Calculated properties

When the etch step (*Si)SiF3 + H2O(g) → *SiH + SiF3(OH)(g) (H2O breaking the last Si-Si back bond; once the site has reacted with 2 HF) on H/Si(110) at a coverage of one H on every top-layer Si atom (supercell cross-section 1.25 nm²) is calculated with r²SCAN+rVV10 (remark: this method missed its lab check on barriers; may include the relief of strain in an etched pit), the backward barrier from the surface-bound products is 3.45 eV.
When the etch step (*O)3Sn(OH) + HF(g) + H2O(g) → (*O)3SnF + H2O(g) + H2O(g) (HF replacing OH, with H2O as the proton's relay; Sn in place of the reacting Si atom) on α-cristobalite SiO2(101) surface with 4.9 single silanols/nm² (supercell cross-section 1.63 nm²) is calculated with HSE06-D3(BJ)//r²SCAN+rVV10 (remark: r2SCAN+rVV10 missed its lab check on barriers; a barrierless path may exist; a higher saddle may lie on the way; the saddle covers only a later part of the step; the saddle covers only part of the step), the backward barrier from the surface-bound products is 0.13 eV.